As4 Hf3 Ni3 Pd1 [Pm, monoclinic] | r2SCAN | ΔH_f -0.80 eV/atom
Ni2 Sb2 Sc1 Zr1 [I-42d, tetragonal] | r2SCAN | ΔH_f -0.85 eV/atom
Hf3 Mn2 Pt1 [P4/mmm, tetragonal] | r2SCAN | ΔH_f -0.41 eV/atom
Ga1 In1 Pd2 Sr1 [P4/nmm, tetragonal] | r2SCAN | ΔH_f -0.75 eV/atom